DFT results

## magnesium scandium niobium oxide (MgSc5Nb6O24) [P1]
DFT (r2SCAN) results
shear modulus: 68 GPa
Young's modulus E: 178 GPa

## Li2IrO3 (lithium iridate) [C2/m], (331) surface, slab: large
the study of adsorption in HSE06 (starting from r²SCAN's structures) results
CO adsorption energy (HSE06): -2.35 eV

## molybdenum tin boride (Mo2SnB2) [I-4m2]
DFT (r2SCAN) results
mass density: 8.28 g/cm3
energy relative to competing phases: 128 meV per atom
cohesive energy: 5.67 eV/atom
N(E_F): 0.41 per eV per atom

## zirconium niobium chloride (ZrNb2Cl6) [P-1], (101) surface
r²SCAN+rVV10 results
surface energy σ: 0.26 J/m2

## MgTlLi2SbSe4 [P63mc]
r²SCAN+rVV10 results
ΔH_f: -0.94 eV/atom

## MoPt2P7F24 [R3m], (13-41) surface
r²SCAN+rVV10 results
surface energy σ: 0.13 J/m2

## Mg5Pd2Pt4Hg [P4/mmm], (001) surface
DFT (r2SCAN) results
remark: on (001), S nearest to Hg, H to Pd
r²SCAN barrier height E_b for dissociative chemisorption of gaseous H2S: 0.18 eV
r2SCAN activation energy for dissociation of adsorbed H2S: 0.47 eV
r2SCAN transition-state energy for H2S dissociation: 0.18 eV

## Sn2RbCsI4Br2 [P21]
r²SCAN+rVV10 results
hydrogenic acceptor ionization energy E_A: 0.7 meV
orbit radius of an acceptor-bound hole in the hydrogenic model: 164.0 Å
hydrogenic donor binding energy: 1.8 meV
orbit radius of a donor electron in the hydrogenic model: 60.8 Å
static permittivity ε_s in the screened Coulomb potential of a point charge: 64.7